Computed values

Calculations on La2ZrIrP2O2 in P-4m2 with r2SCAN yield a Vzz(La) of 4.18 ×10²¹ V/m², a La-site field-gradient asymmetry parameter of 0.65, a La quadrupolar coupling constant CQ (absolute value) of 20.8 MHz, a highest NQR transition frequency for La of 4.27 MHz, a Vzz(Zr) of 10.0 ×10²¹ V/m² and a Zr-site field-gradient asymmetry parameter of 0.00.

Calculations on Hf2Au8Al in Immm with r2SCAN yield a calculated band gap with SOC of 0.00 eV.

With r2SCAN, we obtain for SrIrF₆ in P-1, no. 2 a mean atoms-in-molecules (AIM) basin volume for Sr of 16.5 Å^3, a mean atoms-in-molecules (AIM) basin volume for Ir of 12.0 Å^3 and a mean atoms-in-molecules (AIM) basin volume for F of 12.4 Å^3.

With r2SCAN, we obtain for ZnGaAl in C2/m, no. 12 an atomic volume of 16 Å3/atom.